compound & symmetry & case & theory & remark & substitution energy [eV] \\
\hline
Ga$_7$BAs$_4$Sb$_4$ & Amm2 & sulfur atom occupying an arsenic lattice site ($\mathrm{S_{As}}$) (site 1 of 3), 1 out of 8 & OFR2 & doubtful: it includes the strain energy of another functional's geometry & 0.27 \\
Ba$_3$Si$_6$N$_2$O$_{12}$ & P$\bar{3}$ & carbon atom occupying a nitrogen lattice site ($\mathrm{C_{N}}$), 1 out of 4 & r²SCAN & doubtful: two programs disagree under PBEsol & 4.01 \\
SrIn6Ga2 & P4/mmm & Zn substituting for Ga, 1 in 8 & MACE-MPA-0 (machine-learned potential) & - & 0.06 \\
In$_4$P$_2$AsSb & I$\bar{4}$ & selenium atom occupying a phosphorus lattice site ($\mathrm{Se_{P}}$) (site 1 of 2), 1 out of 10 & rVV10 & doubtful: it includes the strain energy of another functional's geometry & -0.49 \\
LaSc$_2$In$_3$ intermetallic & P4/mmm & titanium atom occupying a scandium lattice site ($\mathrm{Ti_{Sc}}$), 1 out of 8 & PET-OMat-S (machine-learned potential) & - & 0.94 \\
Mo$_2$RhCo intermetallic & P4/mmm & niobium atom occupying a molybdenum lattice site ($\mathrm{Nb_{Mo}}$), 1 out of 16 & HSE06 & - & -0.58 \\
Sn$_4$GeSe$_5$ & I4 & antimony atom occupying a germanium lattice site ($\mathrm{Sb_{Ge}}$), 1 out of 4 & r2SCAN+rVV10 & doubtful & 0.57 \\
L12 PdCu$_3$ & Pm$\bar{3}$m & iridium atom occupying a copper lattice site ($\mathrm{Ir_{Cu}}$), 1 out of 24 & N12 & doubtful: it includes the strain energy of another functional's geometry & 0.98 \\
Cd$_2$SSe & P$\bar{4}$m2 & phosphorus atom occupying a selenium lattice site ($\mathrm{P_{Se}}$), 1 out of 8 & r2SCAN+D3(BJ) & - & 2.30 \\
AgBiF4 & I41md & Sn substituting for Bi, 1 in 4 & LDA & doubtful & 0.18 \\
L12 Pd$_3$Sn & Pm$\bar{3}$m & lead atom occupying a tin lattice site ($\mathrm{Pb_{Sn}}$), 1 out of 8 & LDA & doubtful: it includes the strain energy of another functional's geometry & 0.96 \\
CuAl2-type dichromium boride & - & carbon atom occupying a boron lattice site ($\mathrm{C_{B}}$), 1 out of 8 & r²SCAN & - & 1.09 \\
Mg$_2$Ga intermetallic & P$\bar{6}$2m & lead atom occupying a magnesium lattice site ($\mathrm{Pb_{Mg}}$) (13-fold site), 1 out of 18 & r²SCAN & - & 0.67 \\
Pd$_2$In$_3$ intermetallic & P$\bar{3}$m1 & yttrium atom occupying a palladium lattice site ($\mathrm{Y_{Pd}}$), 1 out of 18 & mBEEF & doubtful: it includes the strain energy of another functional's geometry & 1.81 \\
Hg$_2$GeSiP$_4$ & I$\bar{4}$ & tellurium atom occupying a phosphorus lattice site ($\mathrm{Te_{P}}$), 1 out of 20 & HSE06 & doubtful & 1.37 \\
Cd$_5$ZnTe$_6$ (cadmium zinc telluride) & R3 & selenium atom occupying a tellurium lattice site ($\mathrm{Se_{Te}}$) (site 3 of 4), 1 out of 12 & HSE06 & doubtful: it includes the strain energy of another functional's geometry & -0.32 \\
Mg2ScTi3S8 & R-3m & Se substituting for S (next to 1 Mg and 3 Ti), 1 in 16 & HSE06 & doubtful: it includes the strain energy of another functional's geometry & 0.32 \\
ScZrRuIr intermetallic & F$\bar{4}$3m & tungsten atom occupying a scandium lattice site ($\mathrm{W_{Sc}}$), 1 out of 8 & PET-OMAD-S (machine-learned potential) & - & 2.76 \\
wurtzite cadmium selenide & - & lutetium atom occupying a cadmium lattice site ($\mathrm{Lu_{Cd}}$), 1 out of 18 & HSE06 & doubtful: it includes the strain energy of another functional's geometry & -1.40 \\
Al$_6$Ge$_5$ (aluminum germanide) & R$\bar{3}$c & ruthenium atom occupying an aluminum lattice site ($\mathrm{Ru_{Al}}$), 1 out of 24 & HSE06 & doubtful: it includes the strain energy of another functional's geometry & 1.16 \\
MoNiP & Pnma & Cr substituting for Mo, 1 in 8 & r2SCAN-L & doubtful: it includes the strain energy of another functional's geometry & -0.09 \\
Ba$_3$ScRu$_2$O$_9$ (barium scandium ruthenium oxide) & P$\bar{3}$m1 & lanthanum atom occupying a barium lattice site ($\mathrm{La_{Ba}}$) (site 1 of 2), 1 out of 6 & WC & doubtful: it includes the strain energy of another functional's geometry & -1.22 \\
alpha′-gallium(III) sulfide & Cc & aluminum atom occupying a gallium lattice site ($\mathrm{Al_{Ga}}$) (site 1 of 2), 1 out of 16 & PBEsol & - & -0.90 \\
TiHf$_4$NbC$_6$ (titanium hafnium niobium carbide) & P3m1 & vanadium atom occupying a hafnium lattice site (site 1 of 4), 1 out of 16 & MACE-MPA-0 (machine-learned potential) & - & 1.80 \\
CaYS$_2$ (calcium yttrium sulfide) & R$\bar{3}$m & lead atom occupying a calcium lattice site ($\mathrm{Pb_{Ca}}$), 1 out of 7 & TM & doubtful: it includes the strain energy of another functional's geometry & 4.00 \\
hexagonal ditungsten trinitride & - & boron atom occupying a nitrogen lattice site ($\mathrm{B_{N}}$) (3-fold site), 1 out of 24 & LDA & doubtful: it includes the strain energy of another functional's geometry & -3.83 \\
Ag$_2$MnSnS$_4$ (silver manganese tin sulfide) & I$\bar{4}$ & bismuth atom occupying a tin lattice site ($\mathrm{Bi_{Sn}}$), 1 out of 4 & PBEsol & doubtful & 1.08 \\
CuAlSeTe & I2$_1$2$_1$2$_1$ & bismuth atom occupying a selenium lattice site ($\mathrm{Bi_{Se}}$), 1 out of 8 & r²SCAN & - & 2.47 \\
Fe3Pd13 & Amm2 & Pt substituting for Pd (site 3 of 7), 1 in 26 & HSE06 & doubtful: it includes the strain energy of another functional's geometry & -0.02 \\
LaCoBN & P4/nmm & carbon atom occupying a boron lattice site ($\mathrm{C_{B}}$), 1 out of 8 & r2SCAN+SOC & - & 1.01 \\
Ag$_3$Sn intermetallic & Pm$\bar{3}$m & cadmium atom occupying a silver lattice site ($\mathrm{Cd_{Ag}}$), 1 out of 24 & r²SCAN & - & -0.03 \\
In$_3$GaTeSe$_3$ & Cm & sulfur atom occupying a tellurium lattice site ($\mathrm{S_{Te}}$) (next to 3 In), 1 out of 6 & rVV10 & - & -0.90 \\